First-principles data

Ar at the Σ5 (310)[001] symmetric tilt grain boundary in bcc Mo, substituting for Mo 1.5 Å from the boundary plane, one solute atom per 0.78 nm² | r2SCAN meta-GGA (remark: this method missed its lab check) | E_seg relative to a substitutional site in bulk Mo (negative if bound): -1.39 eV
reaction Rh(CH2CHCH2)(CO)2* → Rh(CO)2* + CH2CHCH2* on Si-terminated MnP-type RhSi(011) (axes b < a < c) precovered with 7.6 Cl per nm², slab area 1.58 × 10⁻¹⁴ cm² per cell | harmonic transition-state theory on optB88-vdW//rev-vdW-DF2 (remark: the same calculation in rev-vdW-DF2 missed its lab check on clean surfaces' barriers; the layer rearranges into a higher form than its reference, and a lower one may exist; the barrier may be too high, as the path starts above the reactants' lowest state; may be too fast, as any rise to the separated fragments isn't counted) | log10 of the rate constant of the forward reaction in s⁻¹ at 200 °C: 7.5 | log10 of the rate constant of the forward reaction in s⁻¹ at 300 °C: 8.7 | log10 of the rate constant of the forward reaction in s⁻¹ at 400 °C: 9.5
β-Ga2O3 [C2/m], Li on Ga's site next to a vacancy of O, charge -1, spin 1/2, on the O site with 3 Ga at a mean 1.91 Å and the Ga site with 6 O at a mean 2.00 Å, about C1 symmetry, nucleus: Ga with 3 O at 1.85 to 1.90 Å, with the most spin | DD-PBE0 on HSE06 geometries (remark: this charge is never the stable one; the isotropic part lacks core polarization) | Fermi contact term for ⁶⁹Ga: 3036 MHz | dipolar hyperfine coupling T(⁶⁹Ga) (A∥ = A_iso + 2T): 86.1 MHz
amorphous InGaZnO4 slab bearing 6.9 OH per square nanometer of surface, band of the antisymmetric Mo-O stretch of O bonded to Mo (one mode per cell) at the reacting site after the step O-H* + MoO2Cl2 → O-MoO2Cl* + HCl, computational cell 1.2 nm² in area | r²SCAN+rVV10 (remark: such values missed their lab check in r2SCAN+rVV10; one small patch, and a learned potential made the glass; the product may have lower forms) | harmonic normal-mode frequency: 936 1/cm | harmonic frequency ω of the deuterated analog (D for H): 935 1/cm
wurtzite GaN alloyed with Ca and Ti at 16.7% and 16.7% of the cation sites, respectively, (0001) film, in-plane biaxial strain +2%, a single quasi-random Ga32Ca8Ti8N48 configuration, best (lowest) unconstrained path found for reversing P in 48 f.u. | r²SCAN+rVV10 | transition-state cell volume normalized per cation site: 25.39 Å^3 | lattice parameter ratio c/a of the transition-state structure: 1.538 | theoretical energy gap (at the transition state): 1.71 eV
added sulfur atom in amorphous TaN, single supercell, highest saddle of the minimax percolating path, d(N) = 1.61 Å, d(Ta) = 2.33, 2.34, 2.80 Å, ZPE-uncorrected | PBEsol on rescaled r²SCAN geometries (remark: not checked against measurements; the glass itself settled at a saddle, which makes this unsure; one hop may have a higher saddle; for H in metallic glasses such barriers are mostly above the measured ones; a learned potential made the glass) | activation energy of permeability (per atom, from triplet-state S2 gas): 2.63 eV
the reaction SiH3N(CH3)2* → SiH2N(CH3)2* + H* on Ru/Si-terminated CsCl-type RuSi(110) precovered with 4.1 N(CH3)2 per nm², 0.97 nm² cell | harmonic transition-state theory on rev-vdW-DF2 (remark: this method missed its lab check on clean surfaces' barriers; the surface itself rearranges; the layer rearranges into a higher form than its reference, and a lower one may exist; a pose with a barely broken bond is lower; an adsorbed state may be short-lived; an earlier saddle may be higher; may be too fast, as any rise to the separated fragments isn't counted) | log10 of the rate constant of the forward reaction in s⁻¹ at 200 °C: 12.2 | log10 of the rate constant of the forward reaction in s⁻¹ at 300 °C: 12.3 | log10 of the rate constant of the forward reaction in s⁻¹ at 400 °C: 12.4
GaMe3 adsorbed on fluorinated anatase TiO2(001), with 4.7 terminal F per nm², associative (non-dissociative) adsorption at 0.78 nm⁻² | rev-vdW-DF2//r²SCAN+rVV10 (remark: not checked against measurements; the real surface's reconstruction is left out) | energy of adsorption, negative when adsorption is favorable: -0.56 eV